Calculated properties

With hybrid DFT (HSE06), we obtain for a germanium–germanium defect pair (Ge<sub>Zr</sub>–Ge<sub>Zr</sub>) in m-ZrO<sub>2</sub> (charge +1, spin 1/2, about Ci symmetry, nucleus: Zr with 7 O at 2.04 to 2.29 Å, 4.81 Å from the atom with the most spin, mean of 2 alike) an e²qQ/h (⁹¹Zr) of 33.1 MHz, an EFG asymmetry (V<sub>xx</sub> − V<sub>yy</sub>)/V<sub>zz</sub> of 0.40 and a Voronoi spin population of the atom of 0.000 electrons.